Computed values

reconstructed bare m-HfO2 (001), with O swapped for 2 F at 0.9 nm⁻², recoil ejection of HfF from the surface, whole HfF group kicked away from the surface along its normal, ligands shared with neighbours included, 5 Hf-O and 1 F-Hf surface bonds, Hf 1.20 Å below the topmost atom, 1.06 nm² slab cell at 0 K / r²SCAN (remark: not checked against measurements) / frozen-atom removal energy (to take neutral HfF far away with every atom frozen): 22.39 eV
TiN(100) with 2 O substituted for each N at 8.4 per nm², from the bare surface, recoil ejection of O from the surface, O bonded to 3 Ti atoms of the slab and 0.21 Å lower than the highest atom, initial velocity along the outward normal, 0.71 nm² supercell, T = 0 K / r2SCAN+rVV10 on r2SCAN geometries (remark: not checked against measurements) / frozen-atom removal energy (to take neutral O far away with every atom frozen): 9.25 eV
clean amorphous InGaZnO4 after addition of HF at 6.0 nm⁻², recoil ejection of F from the surface, outward normal recoil of F (1 F-Zn, 1 F-In surface bonds, depth 0.38 Å below the top atom), cell area 1.16 nm², 0 K / HSE06 on r2SCAN geometries (remark: not checked against measurements; a learned potential made the glass) / frozen-atom removal energy (to take neutral F far away with every atom frozen): 5.58 eV
initially bare cubic TaN(100), then modified (N replaced by 3 F: 1.3 per nm²), recoil ejection of F from the surface, T = 0 K, cell area A = 0.77 nm², outward recoil ⊥ surface, outermost F bound to 1 surface Ta / PBEsol on r2SCAN geometries (remark: not checked against measurements) / frozen-atom removal energy (to take neutral F far away with every atom frozen): 6.30 eV
Si(111) surface with every top-layer atom capped by a single Cl, recoil ejection of Si from the surface, surface-normal outward recoil, Si with 4 Si-Si bonds to the surface, 2.83 Å below the topmost atom, lateral cell 1.15 nm², 0 K / HSE06 on r2SCAN geometries (remark: the same calculation in r2SCAN missed its lab check on differences between elements' cohesive energies) / frozen-atom removal energy (to take neutral Si far away with every atom frozen): 9.19 eV
bare anatase TiO2(101), recoil ejection of O from the surface, O recoil perpendicular to and away from the surface, outermost site, 2 O–Ti surface bonds, cell area 1.16 nm², 0 K / r²SCAN (remark: not checked against measurements) / frozen-atom removal energy (to take neutral O far away with every atom frozen): 8.51 eV
MgO(100) with 2 Cl substituted for each O at 0.7 per nm², from the bare surface, recoil ejection of Mg from the surface, outward normal recoil of Mg (4 Mg-O, 1 Mg-Cl surface bonds, depth 2.45 Å below the top atom), cell area 1.41 nm², 0 K / r2SCAN+rVV10 on r2SCAN geometries (remark: not checked against measurements) / frozen-atom removal energy (to take neutral Mg far away with every atom frozen): 10.56 eV
bare 4H-SiC(11-20), recoil ejection of C from the surface, C bonded to 4 Si atoms of the slab and 1.56 Å lower than the highest atom, initial velocity along the outward normal, 1.07 nm² supercell, T = 0 K / PBEsol on r2SCAN geometries (remark: not checked against measurements) / frozen-atom removal energy (to take neutral C far away with every atom frozen): 12.00 eV
pristine Ge(100) in the p(2×2) buckled-dimer reconstruction after an uptake of 0.8 HCl nm⁻², recoil ejection of GeCl from the surface, surface-normal impulse toward the vacuum on all of GeCl, linked to the slab by 3 Ge–Ge bonds, its Ge located 2.04 Å below the uppermost atom, 1.28 nm² cell at 0 K / r²SCAN (remark: this method missed its lab check on differences between elements' cohesive energies) / frozen-atom removal energy (to take neutral GeCl far away with every atom frozen): 4.86 eV
α-cristobalite SiO2(101) with 4.9 single silanols per nm² after addition of 0.6 HCl per nm², recoil ejection of SiCl from the surface, outward momentum normal to the surface imparted to the entire SiCl moiety, attached via 3 Si–O bonds with its Si lying 3.51 Å beneath the topmost atom, 1.63 nm² simulation cell, 0 K / HSE06 on r2SCAN geometries (remark: not checked against measurements) / frozen-atom removal energy (to take neutral SiCl far away with every atom frozen): 15.67 eV
AlN(0001) with a 75:25 NH2/NH3 termination of the top Al atoms, recoil ejection of Al(NH3) from the surface, outward momentum normal to the surface imparted to the entire Al(NH3) moiety, attached via 3 Al–N bonds with its Al lying 2.54 Å beneath the topmost atom, 1.00 nm² simulation cell, 0 K / r2SCAN+rVV10 on r2SCAN geometries (remark: not checked against measurements) / frozen-atom removal energy (to take neutral Al(NH3) far away with every atom frozen): 14.44 eV
initially bare Al(110), then modified (added Cl: 2.2 per nm²), recoil ejection of Cl from the surface, kick along the outward normal to the Cl atom, which has 1 Cl-Al bond to the surface and is outermost, 0.90 nm² cell at 0 K / PBEsol on r2SCAN geometries (remark: the same calculation in r2SCAN missed its lab check on differences between elements' cohesive energies) / frozen-atom removal energy (to take neutral Cl far away with every atom frozen): 3.94 eV
surface obtained by adding 11.2 Br atoms per nm² to bare Cu(110), recoil ejection of Br from the surface, Br bonded to 4 Cu atoms of the slab and 2.79 Å lower than the highest atom, initial velocity along the outward normal, 0.72 nm² supercell, T = 0 K / r²SCAN (remark: this method missed its lab check on differences between elements' cohesive energies) / frozen-atom removal energy (to take neutral Br far away with every atom frozen): 3.37 eV
Si0.5Ge0.5(100)-(2×1):H surface with one H bonded to each dimer atom, recoil ejection of SiH from the surface, kick along the outward normal to the group SiH as a whole, which has 2 Si-Ge and 1 Si-Si bonds to the surface and whose Si lies 1.50 Å below the highest atom, 1.22 nm² cell at 0 K / r2SCAN+rVV10 on r2SCAN geometries (remark: not checked against measurements) / frozen-atom removal energy (to take neutral SiH far away with every atom frozen): 6.92 eV
monolayer of MoS2, then modified (S replaced by 2 O: 8.6 per nm²), recoil ejection of MoO from the surface, Mo at z_top − 3.35 Å (z_top = highest atom), MoO kicked as one unit along the outward normal with its shared ligands, bonded to the surface via 3 Mo-S, 3 Mo-O and 1 O-Mo, A = 1.40 nm², T = 0 K / r2SCAN+rVV10 on r2SCAN geometries (remark: not checked against measurements) / frozen-atom removal energy (to take neutral MoO far away with every atom frozen): 13.48 eV
Cl/GaAs(110) at a coverage of 1.5 atoms/nm² on the initially bare surface, recoil ejection of Cl from the surface, T = 0 K, cell area A = 1.35 nm², outward recoil ⊥ surface, outermost Cl bound to 1 surface Ga / PBEsol on r2SCAN geometries (remark: not checked against measurements) / frozen-atom removal energy (to take neutral Cl far away with every atom frozen): 4.26 eV
fluorinated α-Al2O3(0001), with 15.3 bridging F per nm², then modified (O replaced by 2 F: 4.4 per nm²), recoil ejection of AlF from the surface, outward kick normal to the surface on all of AlF including shared ligands, 5 Al-F and 1 F-Al bonds to the surface, Al 1.17 Å below the highest atom, A = 1.37 nm², T = 0 K / PBEsol on r2SCAN geometries (remark: not checked against measurements) / frozen-atom removal energy (to take neutral AlF far away with every atom frozen): 14.30 eV
(110) face of In0.5Ga0.5As with no adsorbed species, recoil ejection of In from the surface, kicked atom In (3 In-As bonds to the surface, height 0.71 Å below the highest atom), launched at 50° to the outward surface normal, azimuth random among open directions, cell area 1.46 nm², 0 K / PBEsol on r2SCAN geometries (remark: not checked against measurements) / frozen-atom removal energy (to take neutral In far away with every atom frozen): 5.65 eV